| Compound | Symmetry | System | Method | Remark | CBM effective mass [mₑ] | experimental value |
|---|---|---|---|---|---|---|
| Cd1 O8 W2 Zn1 | P2, no. 3 | uniaxial [100] strain of -1.2% | GGA-PBEsol | doubtful | 1.92 | - |
| ordered In<sub>0.625</sub>Ga<sub>0.375</sub>Se | C2, no. 5 | - | GGA-PBE | - | 0.31 | - |
| Hf2 O6 Sn1 Sr1 | P4/mmm, no. 123 | - | GGA-PBEsol | doubtful | 0.48 | - |
| perovskite barium stannate | - | uniaxial [001] strain of +1% | r²SCAN | - | 0.19 | BaSnO3 (cubic perovskite, Pm-3m): electron mass = 0.19 m_e (film, 1.6e+19 carriers per cm³, at or below this carrier density) |
| B1 F2 O3 Rb1 Zn2 | R32, no. 155 | - | mBJ | - | 0.71 | - |
| Ge1 O16 Si6 Sn1 | C2, no. 5 | (010) biaxial strain, ε = -1% | PBE+D3(BJ) | - | 0.75 | - |
| ordered Ga<sub>1.5</sub>Al<sub>0.5</sub>O<sub>3</sub> | R3, no. 146 | (0001) biaxial strain, ε = +0.8% | r²SCAN+D4 | - | 0.29 | - |
| Mo1 S2 Se6 W3 | - | sheet, biaxial strain ε<sub>∥</sub> = -1% | r²SCAN+rVV10 | - | 0.54 | - |
| ordered Sc<sub>0.5</sub>Al<sub>0.5</sub>N | P3m1, no. 156 | under an applied pressure of 15 GPa | r²SCAN | - | 0.53 | - |
| ZB gallium arsenide | - | (110) biaxial strain, ε = +1% | TASK | - | 0.07 | unstrained GaAs (zincblende, F-43m): electron mass = 0.068 m_e (300 K) |
| Al1 Ga2 In1 O6 | Cm, no. 8 | - | r²SCAN | - | 0.26 | - |
| ordered MgS<sub>0.875</sub>Se<sub>0.125</sub> | P3m1, no. 156 | uniaxial [0001] strain of -0.5% | GGA-PBEsol | - | 0.25 | - |
| InGa2Al3N6 | Cm | - | GGA-PBE | - | 0.21 | - |
| ordered Sn<sub>0.25</sub>Ge<sub>0.75</sub>Se | Pm, no. 6 | (001) biaxial strain, ε = -1.5% | DFT-LDA | doubtful: the gap is so narrow that the bands may be inverted | 0.20 | - |
| geikielite (magnesium titanate) | R-3, no. 148 | - | GGA-PBEsol | doubtful | 3.33 | - |
| Ba4 Hf1 O12 Ti2 Zr1 | Amm2, no. 38 | under biaxial strain of +2% in the (100) plane, other dimensions fixed | GGA-PBE | - | 0.81 | - |
| Sr2TiSnO6 | I4/m | -0.5% biaxial strain in the (001) plane | GGA-PBEsol | - | 0.63 | - |
| Al1 B2 Ga1 N4 | P1, no. 1 | ordered, space group P1, 58% unlike pairs | GGA-PBE | - | 0.56 | - |
| Al1 As1 B1 Sb1 | R3m, no. 160 | - | GGA-PBE | - | 0.34 | - |
| ordered Hf<sub>0.25</sub>Zr<sub>0.75</sub>O<sub>2</sub> | Amm2, no. 38 | (001) biaxial strain, ε = -3% | GGA-PBEsol | - | 0.88 | - |
| Ga3 N4 Y1 | Pc, no. 7 | lattice parameters set to InGa<sub>3</sub>N<sub>4</sub> values | vdW-DF-cx | - | 0.21 | - |
| Cd2 Mg1 O4 Zn1 | P3m1, no. 156 | (11-20) biaxial strain, ε = -0.5% | AM05 | - | 0.11 | - |
| orthorhombic silicon disulfide | Ibam, no. 72 | uniaxial [010] strain of -2.25% | DFT-LDA | - | 0.87 | - |
| Al3PAs2 | P3m1 | - | rSCAN | - | 0.32 | - |
| LaSc3O6 | P3m1 | - | r²SCAN | - | 1.23 | - |
| germanium monosulfide | - | sheet, uniaxial ΔL/L<sub>0</sub> = -0.8% along the in-plane direction orthogonal to a shortest lattice vector | DFT-LDA | - | 0.17 | - |
| Pb2 Se6 Sn1 Zr1 | Cm, no. 8 | - | GGA-PBE | doubtful: it relaxed to a cell whose proportions differ from the given one's by over 8% | 0.58 | - |
| S1 Se1 Te5 Zn7 | Cm, no. 8 | - | SCAN | - | 0.11 | - |
| Nb1 O6 Pb2 Sc1 | Pmm2, no. 25 | uniaxial [010] strain of +1.6% | TPSS | doubtful | 0.84 | - |
| magnesium chromate | I4<sub>1</sub>/amd, no. 141 | - | RPBE | doubtful | 2.32 | - |
| P-gold(I) bromide | - | uniaxial ε_[100] = -2.25%, ε<sub>⊥</sub> = 0 | PBE+D3(BJ) | - | 0.67 | - |
| O6 Sn1 Ti2 | C2, no. 5 | (001) biaxial strain, ε = +2% | r²SCAN | doubtful | 1.94 | - |